Simulation summary

Calculations on the vacancy-hydrogen pair (V_Si–H_i) in diamond cubic Si (space group Fd-3m) (charge +1, C3v symmetry, local vibrational mode: the 2nd highest of 2, a bend or wag of H across its bond to Si, 2-fold degenerate) with DFT-r2SCAN yield a harmonic frequency of 613 cm^-1 and a harmonic mode frequency ω (64-site supercell, Brillouin zone sampled at one point) of 612 cm^-1.